First-principles data

Q: What does r²SCAN give for ZrW₂MoS₆Te₂ (Imm2) (remark: doubtful: it includes the strain energy of another functional's geometry)?
A: The mixing enthalpy with respect to Imm2 W₃ZrS₆Te₂ and Imm2 Mo₃ZrS₆Te₂ is 12.92 meV per atom.